Simulation summary

With LAK + Boltzmann transport with a constant mean free path, we obtain for Ge$_{3}$IrLa (space group I4mm) (r2SCAN structure) (remark: the same calculation in r2SCAN missed its lab check) an ordinary Hall coefficient R$_{0}$ at 295 K in a weak field parallel to a (negative for electron-like carriers) of 1.76 ×10⁻¹⁰ m³/C, a low-field ordinary Hall coeff. (295 K, B ∥ c, n-type negative) of 1.27 ×10⁻¹⁰ m³/C and an ordinary R$_{H}$ at 295 K (low-field limit, directional average, negative if electron-like) of 1.59 ×10⁻¹⁰ m³/C.
With DFT (r2SCAN), we obtain for an O atom (bonded to 2 In and 2 Zn; 3.49 Å from the defect) at interstitial H (charge +1; as a hydroxyl; nearest metals Zn at 2.2 Å, Zn at 2.3 Å, Zn at 2.4 Å, In at 2.8 Å and In at 2.9 Å) in amorphous mixed oxide of indium, gallium and zinc in the atomic proportions 5:1:6 (remark: not checked against measurements; a learned potential made the glass; without the cell's charged background, about 0.2 eV higher per unit of positive charge; with the core hole its sign may differ) an O 1s binding energy shift in the initial-state approximation, relative to the O mean in the pristine film of 0.13 eV and an O 1s binding energy shift without final-state effects, relative to the same atom in the absence of the defect of 0.40 eV.
With r²SCAN+rVV10, we obtain for the etch step HF(g) → F (on 1 Ru) + H (on 1 O) (HF splitting its H-F bond, starting over Ru and O) on Ru(0001), with a quarter layer of O in hcp hollows (2×2) (1.01 nm² cell) (remark: not checked against measurements) a pre-reaction adsorption energy, negative for a bound state of -0.55 eV and a reaction energy from the separated reactants to the product of -0.45 eV.
With HSE06 (relaxed in HSE06), we obtain for self-trapped holes (peroxide, charge state +2) in amorphous In-Zn-O (In:Zn = 2:1) (remark: a learned potential made the glass; not checked against measurements, and a related check on crystals missed) a standard deviation over sites at the top of the valence band of the effective correlation energy U of 0.27 eV.
With DD-RSH-CAM, we obtain for copper in an interstitial position (Cu$_{\mathrm{i}}$) in GeSi$_{3}$ (space group P$\bar{4}$m2) (an ordered alloy) (remark: a lower state may be missing; this method missed its lab check) a highest stable defect charge state of 1 e and a lower limit of the stable charge states of 0.00 e.
With HISS, we obtain for H at an interstitial site in amorphous Ga-Zn oxide (Ga:Zn = 1:5 at. ratio) (mean over samples) (remark: a learned potential made the glass; not checked against measurements) an E$_{CBM}$ − ε(+1/-1) for the lowest-energy site at each q (hydride only at q = -1) of -0.24 eV.
With HSE06-D3(BJ)//r²SCAN+rVV10, we obtain for the reaction Hf* + 4 F* + 2 Ga(NMe2)3(g) → Hf vacancy + HfF2(NMe2)2(g) + 2 GaF(NMe2)2(g) at a top Hf atom (originally bonded to 5 F and 1 O) on amorphous HfO$_{2}$ with 6.7 F/nm² (1.19 nm² cell) (remark: r2SCAN+rVV10 missed its lab check on which materials etch; one patch of a glass that a learned potential made; the surface is metastable, as it has a lower form) an overall reaction energy, normalised to the number of atoms removed of 4.75 eV.
Calculations on the gas-phase dissociative electron attachment e⁻ + SbClBr → SbCl + Br⁻ with CCSD(T)//ωB97X-D3(BJ) (remark: not checked against measurements) yield a 0 K thermochemical threshold energy of -0.66 eV.
Calculations on Si(OEt)4 adsorbed on α-cristobalite SiO2(101) with 4.9 single silanols per nm² (coverage 0.61 per nm², intact) with rev-vdW-DF2//r²SCAN+rVV10 (remark: the same calculation in r2SCAN+rVV10 missed its lab check) yield an adsorption energy (negative if bound) of -1.23 eV.
Calculations on a vacancy of Ga in zinc-blende GaP (space group F-43m) (charge 0, spin 3/2, about Td symmetry, nucleus: P with 4 Ga at 2.36 to 2.38 Å, 3.9 Å from the atom with the most spin, mean of 12 alike) with r²SCAN on HSE06 geometries yield a N↑ − N↓ in the atom's Voronoi cell of 0.042 electrons.
Calculations on tetragonal (P42/nmc) ZrO$_{2}$ doped with 6.25 at.% Si (cation basis) (stress-free, one quasi-random Zr30Si2O64 cell) with r²SCAN+rVV10 yield a Bader charge of Si (average) of 3.30 e, a Bader charge of Zr (average) of 2.70 e and a Bader charge of O (average) of -1.37 e.
With rev-vdW-DF2//r²SCAN+rVV10, we obtain for the reaction GeH3SiH3(g) → GeH3* + SiH3* (dissociative adsorption) at two neighbouring rebonded atoms at a step's foot (bare Si and bare Si) on stepped Si(001)-(2×1) with rebonded SB steps, H-terminated except at the reaction site (4.73 nm² cell) (remark: not checked against measurements; other bonds change too; the product isn't quite the equation's) a reaction energy relative to the separated reactants of -1.54 eV.
Calculations on MoO$_{2}$Cl_ads on molybdenum (110) with r²SCAN+rVV10//rev-vdW-DF2 (remark: the same calculation in rev-vdW-DF2 missed its lab check; some starts fell apart, so it may be short-lived) yield an adsorption energy E$_{ads}$ (negative = bound) of -5.95 eV and an E$_{form}$ using solid Mo and HCl, H$_{2}$O and H$_{2}$ gases as references of -4.00 eV.
Calculations on a C atom (bonded to O and 2 C; C-O 1.31 Å, C-C 1.38 to 1.48 Å) of gaseous trifluoroacetylacetone (enol) (Htfac) (isolated molecule) with r²SCAN on r²SCAN+rVV10 geometries yield an initial-state Bader charge of C (no core hole) of 0.61 e and a q$_{Bader}$(C) with the core hole (hole charge included) of -0.45 e.
Calculations on an O atom (bonded to 2 Ga and 1 Zn; 3.33 Å from the defect) at interstitial H (charge +1; as a hydroxyl; nearest metals Ga at 2.4 Å, Zn at 2.7 Å, Zn at 2.9 Å, Zn at 2.9 Å and Ga at 3.1 Å) in low-density a-InGaZnO$_{4}$ (ρ = 5.24 g/cm³) with HSE06 on r²SCAN geometries (remark: such values missed their lab check; a learned potential made the glass) yield an electric quadrupole coupling constant C_Q of the O-17 nucleus of -4.04 MHz.
With DFT (PBEsol), we obtain for wurtzite Ga0.75Sc0.25N with compensating vacancies on 4.17% of the cation sites and compensating vacancies on 4.17% of the N sites (stress-free, one quasi-random Ga34Sc12N46 cell) a unit-cell dimension a of 3.244 Å and a c lattice parameter of 5.220 Å.
Calculations on Ga$_{5}$Zr$_{3}$ (space group Cmcm) (r2SCAN structure, axes b < a < c) with r²SCAN + Boltzmann transport with a constant mean free path (remark: this method missed its lab check) yield a Hall carrier density at 295 K from the absolute value of the average Hall coefficient of 1.01 ×10²² cm⁻³ and a Hall mobility per nanometre of carrier mean free path (T = 295 K) of 2.70 cm2/V·s.
Calculations on the reaction SiH4* + Br* → SiH3* + HBr* on Si-terminated TaSi2(10-12) with rev-vdW-DF2 (remark: not checked against measurements) yield an energy of reaction with all species adsorbed separately of 1.12 eV.
With r²SCAN+rVV10, we obtain for isolated Co atom on a suspended pristine 1H-WS$_{2}$ monolayer (remark: not checked against measurements) a ΔE‡ for passage through the sheet, relative to the landing site of 3.13 eV.
Calculations on gaseous PCl2(OSiMe3)⁺ (doublet, cation of: dichloro(trimethylsiloxy)phosphine) with ωB97X-D3(BJ) yield a Hirshfeld charge of the phosphorus atom of 0.50 e, a lowest net atomic charge on Cl from Hirshfeld population analysis of 0.12 e, a most positive chlorine Hirshfeld atomic charge of 0.13 e, a Hirshfeld charge on the trimethylsiloxo ligand of 0.25 e, a Hirshfeld spin population on the P atom of 0.55 and a Hirshfeld spin population on each Cl atom of 0.15.
Calculations on the band of the C-H stretch of CH3 bonded to N (the 3rd highest in wavenumber of 3 such; 2 modes per cell) at the reacting site after the step N-H* + Hf(NEtMe)4 → N-Hf(NEtMe)3* + HNEtMe on (10$\bar{1}$0) surface of AlN with one NH$_{2}$ group bonded to each outermost aluminum and one hydrogen atom to each outermost nitrogen (0.9 nm² cell) with DFT (PBEsol) (remark: not checked against measurements; the product may have lower forms; rough, from few k-points) yield an infrared band strength per cell, summed over the two in-plane axes of 320 km/mol.
Calculations on (cyclopentadienyl)tris(dimethylamido)hafnium adsorbed on a full inhibitor layer of butyl(dimethylamino)dimethylsilane (bound by SiMe2(nBu)(NMe2) → SiC8H20N* + ½ H2; 2.0 per nm²) on clean (110) surface of tungsten (1.48 nm² cell) with transition-state theory on optB88-vdW//r²SCAN+rVV10 (remark: not checked against measurements; with estimated vibrations) yield an Arrhenius activation energy E$_{a}$,des for desorption of the intact molecule, T = 250 °C of 1.11 eV, a log10 k$_{des}$ (k$_{des}$ in s⁻¹) for desorption of the intact molecule at 150 °C of 5.8, a log10 k$_{des}$ (k$_{des}$ in s⁻¹) for desorption of the intact molecule at 250 °C of 8.4 and a log10 k$_{des}$ (k$_{des}$ in s⁻¹) for desorption of the intact molecule at 350 °C of 10.1.
With B2GP-PLYP-D3(BJ)//ωB97X-D3(BJ), we obtain for the gas-phase dissociative ionization e⁻ + CF3OCF=CF2 → CF2CFO⁺ + CF3 + 2 e⁻ (parent molecule: perfluoro(methyl vinyl ether)) (remark: this method's mean absolute error is over its lab check's limit) a 0 K thermochemical threshold energy of 11.79 eV.
Calculations on NbRh (space group P2/m) (r2SCAN structure, axes b < a < c) with hybrid DFT (HSE06) (remark: the lattice has imaginary phonons at 295 K in one or more functionals) yield a ratio λ/⟨σ⟩ of mean free path to direction-averaged conductivity (constant λ) of 8.05 ×10⁻¹⁶ Ω m².
Calculations on the gas-phase reaction YCp3(py) → YCp3 + pyridine (py: pyridine) with a collision-limit estimate on r²SCAN-D4//PBE0-D3(BJ) (remark: not checked against measurements) yield a log10 of an upper bound on the high-pressure rate constant in s⁻¹ at 200 °C of 10.2, a log10 of an upper bound on the high-pressure rate constant in s⁻¹ at 300 °C of 11.6 and a log10 of an upper bound on the high-pressure rate constant in s⁻¹ at 400 °C of 12.5.
With DD-PBE0, we obtain for absorbed moisture (a single H2O, molecular or as two -OH groups) in amorphous indium-gallium-zinc oxide with a metal atom ratio of 5:1:3 (at a site beside a void where it rests at charge 0 as two hydroxyls, with O bonded to Zn at 2.06 Å, In at 2.23 Å, In at 2.24 Å, and O bonded to Zn at 2.08 Å, In at 2.15 Å, In at 2.51 Å) (remark: a learned potential made the glass; not checked against measurements, and a related check on crystals missed; one site in one model) an energy difference ΔE (two hydroxyls minus intact molecule) of -0.31 eV.
With DFT (PBEsol), we obtain for interstitial H at the coincidence interface of tetragonal MoSi2(110) with β-Si3N4(0001) (one solute atom per 0.53 nm², matched at 3:1 surface cells, rotated by 29.9°, Si3N4 strained by 3.1% and 2.8%) (remark: the same calculation in r2SCAN missed its lab check; an idealized interface, with no sites tried inside the Si3N4; the fracture surfaces are metastable; includes a transfer of charge that parted faces wouldn't have) an effect of solute on work of separation, per solute atom, Rice-Wang (positive = cohesion-enhancing, negative = embrittling), Si$_{3}$N$_{4}$-side fracture surface carrying the solute of -0.56 eV.
With hybrid DFT (HSE06), we obtain for a vacancy–nitrogen defect pair (V$_{\mathrm{C}}$–N$_{\mathrm{C}}$) in 4H-carborundum (in its lowest form at each charge) (remark: not checked against measurements) a relaxation volume ΔV$_{rel}$ of the +1 charge state, Fermi energy at the valence band edge of -5.0 Å³, a relaxation volume of the defect with charge +1, electron chemical potential at the CBM of -4.6 Å³, a biaxial strain coefficient of the formation energy ((001) plane, tensile strain positive) in charge state +1, Fermi energy at the valence-band maximum of 121 meV/%, a lowest slope of formation energy vs. tensile strain among defect orientations, uniaxial stress along [100], charge +1, Fermi level at the valence band maximum of -12 meV/% and a strain coefficient of the formation energy (tension positive) for uniaxial loading along [100] with free lateral relaxation, most positive over orientations, charge +1, Fermi level at E$_{V}$ of 146 meV/%.
Calculations on regular Al-O bond near the a-Al$_{2}$O$_{3}$/a-InGaZn$_{4}$O$_{7}$ interface (1.3 Å into the amorphous Al2O3 from interface 2, total charge 0, reaction: among the atoms of Al-O + HF, a step that breaks Ga-O, In-O, Zn-F, Zn-O, O-Al, O-H, Al-O and Al-O and forms In-O, Zn-O, O-Al, O-H, O-Al, Al-O, Al-F and Al-F) with r²SCAN+rVV10 (remark: one path at one site in one model; not checked against measurements) yield an initial-state energy relative to the isolated neutral site and gas-phase HF of -0.37 eV and a final-state energy relative to the isolated neutral site and gas-phase HF of 0.03 eV.
With rev-vdW-DF2//r²SCAN+rVV10, we obtain for the reaction HF(g) → HF(surface, split or whole) on HF-adsorbed anatase TiO$_{2}$(101) (7.8 HF/nm², initially bare) (1.16 nm² cell) (remark: not checked against measurements; a rebuilt layer, which a real surface needn't reach) an avg. reaction energy, zero to current coverage of -1.10 eV and a coverage-averaged reaction energy, 5.2 nm⁻² → this coverage of -0.93 eV.
Calculations on the reaction [C4H12NSi]* + Mo(NtBu)2(NMe2)2 → NMe2* + [C4H12NSi]Mo(NtBu)2(NMe2)* (Mo(NtBu)2(NMe2)2 = bis(tert-butylimido)bis(dimethylamido)molybdenum) at a full inhibitor layer of bis(dimethylamino)dimethylsilane (bound by SiMe2(NMe2)2 → SiC4H12N* + C2H6N*; 1.1 per nm²) on TiN (100), bare (1.78 nm² cell, gas at 10 Pa) with transition-state theory on optB88-vdW//r²SCAN+rVV10 (remark: not checked against measurements; its electronic state is in doubt; with estimated vibrations) yield a log10 of the forward rate constant from the adsorbed state (s⁻¹) at 250 °C of -18.2.
With ωB97M-V/SMD//B3LYP-D4, we obtain for the aqueous cleavage of the Ge-O bond of Ge(OH)3-OSiH3 (a cluster model of SiGe's oxide) by acetic acid (3 further explicit waters, etchant at 1 mol/L, associative path) (remark: this method missed its lab check; in ωB97M-V/SMD it lies below a neighboring minimum, so is no barrier from that side) an activation free energy ΔG‡ from the isolated reactants to TS1 at 25 °C (H transfer with formation of the Ge-O bond) of 37.3 kJ mol⁻¹.